Calculated properties

At the PBEsol ΔSCF on r²SCAN+rVV10 geometries level, an N atom (in C12H30N4W; bonded to 2 C and W, and to Ta of the surface) of reacted W(NtBu)2(NMe2)2 (split into C10H24N3W (on N and Ta) and C2H6N (on Ta)) on clean (100) facet of the cubic polymorph of TaN (distorted structure) (surface concentration Γ = 0.65 nm⁻²) (remark: its lab check passed, but had no case like this; the thin slab distorts; the surface is metastable, as it has a lower form; the slab is probably too thin, so it may be 0.4 eV off; other products may be lower) shows a N 1s binding energy (referenced to the Fermi level, calibrated to one measured line) of 398.87 eV and an EB(N 1s) − EB(substrate N 1s) of 0.23 eV.
According to PBEsol on r²SCAN geometries, a struck Si lattice atom in Si2N2O (sinoite-type lattice with c < b < a, bonded to 3 N, 1 O, 200-atom cell at 0 K, recoil roughly 3° from anti-parallel to one bond, 68° from a bond to a neighbour, 81° from c, its line 1.6 Å off the N atom 0.7 Å ahead, one trajectory, recoil energy 42.8 eV) (remark: not checked against measurements) has an E_stored (relaxed defect configuration) of 19.63 eV.
At the rev-vdW-DF2 level, SiH2Cl2 adsorbed on Si-terminated IrSi(011) (axes b < a < c) precovered with 4.4 PF3 per nm² (cell cross-section 1.57 nm^2) (remark: this method missed its lab check on clean surfaces; an adsorbed state may be short-lived) shows a change in adsorption energy relative to the clean surface (positive = weaker binding) of 0.13 eV.
According to LAK on r²SCAN geometries, hexagonal wurtzite-phase CdSe, space group P6₃mc (No. 186), with I on 6.25% of the Se sites (1.1×10^21 cm^-3) (neutral dopants in a periodic supercell, lattice constants fixed at the undoped r2SCAN+rVV10 values, without SOC) (remark: the same calculation in HSE06 missed its lab check) has a c-axis electron conductivity mass of the pristine host under equivalent rigid-band n-type doping of 0.451 m_e and an optical effective mass perpendicular to the c axis (undoped host, rigid bands, same electron concentration) of 0.482 m_e.
At the rev-vdW-DF2 level, the reaction SiH* → H* + Si* on Si-terminated Mo3Si(110) precovered with 4.4 Cl per nm² (1.35 nm² cell) (remark: this method missed its lab check on clean surfaces' barriers; the clean surface's value is doubtful) shows a transition-state energy relative to that on the clean surface, both referenced to the gas phase of -0.02 eV.
According to TASK on r²SCAN+rVV10 geometries, a short-circuited Ir(001)/PbTiO3(001)/Ir(001) capacitor with a tetragonal P4mm film (16 cation planes, TiO2/PbO terminated (bottom/top), fcc Ir electrodes strained to the film, abrupt monodomain model, P pointing toward the top interface) (remark: not checked against measurements) has an out-of-plane electric field E_film (negative if opposed to the polarization P) of 0.7 MV/cm.
According to LAK on r²SCAN geometries, an O atom (bonded to 4 In; 3.50 Å from the defect) at interstitial H (charge -1; as H on metal; nearest metals In at 1.9 Å, In at 2.2 Å, Ga at 2.9 Å, Zn at 2.9 Å and In at 3.1 Å) in amorphous In-Ga-Zn oxide (In:Ga:Zn = 10:1:1) (remark: such values missed their lab check; a learned potential made the glass; usually not the lowest form at this charge; the sign means little, as η is near 1) has a ¹⁷O quadrupolar coupling constant C_Q of 2.17 MHz.
At the r²SCAN molecular dynamics level, the recoil ejection of AlCl from the surface of pristine Al(110) after an uptake of 1.1 Cl atoms nm⁻² (kick along the outward normal to the group fragment of 1 Al and 1 Cl as a whole, which has 7 Al-Al bonds to the surface and whose Al lies 2.15 Å below the highest atom, 0.90 nm² cell at 0 K, one trajectory after a recoil of 2.704 eV) shows a rise of the fragment of 1 Al and 1 Cl (at 20.77 fs) of 0.58 Å, a rise of the fragment of 1 Al and 1 Cl (at 38 fs) of 1.01 Å, a rise of the fragment of 1 Al and 1 Cl (at 65.19 fs) of 1.56 Å, a rise of the fragment of 1 Al and 1 Cl (at 92.46 fs) of 2.00 Å, a rise of the fragment of 1 Al and 1 Cl (at 135.31 fs) of 2.54 Å and a rise of the fragment of 1 Al and 1 Cl (at 189.85 fs) of 3.03 Å.